First-principles data

When a neutral Se vacancy (4-fold site) in La2Se3 (P21/m) (30-atom cell, Se-rich) is calculated with r2SCAN+D3(BJ), the formation energy is 3.41 eV.